Computed values

Task: estimate the transition-state theory on rev-vdW-DF2//r2SCAN+rVV10 result for the reaction Mo(MeCp)(CO)2(NO) → Mo(CO)2(NO)* + MeCp* (Mo(MeCp)(CO)2(NO) = dicarbonyl(methylcyclopentadienyl)(nitrosyl)molybdenum) on Cu2O(100) with 5.6 bridging OH per nm² (a model of copper's native oxide) (1.43 nm² cell, gas at 10 Pa) (remark: this method missed its lab check on sticking probabilities; with estimated vibrations).
Answer: log k (base 10, k in s⁻¹) for the surface reaction from the adsorbed state at 250 °C -5.4

Task: estimate the transition-state theory on ωB97M-V//r2SCAN+rVV10 result for the reaction Mo(CO)6 → MoC6O6(NH2)* (in which the surface's Si-N bond parts, with what it took from the surface in brackets) at a full inhibitor layer of butylamine (bound by BuNH2 → C4H11N*; 1.7 per nm²), less one molecule per cell, on a-Si₃N₄ with 4.3 NH₂/nm² and 4.3 NH/nm² (1.16 nm² supercell, gas pressure 10 Pa) (remark: not checked against measurements; its edge-sharing tetrahedra may be unusually reactive; one patch of a glass that a learned potential made; the slab has a lower form; with estimated vibrations).
Answer: log k (base 10, k in s⁻¹) for the surface reaction from the adsorbed state at 250 °C -3.7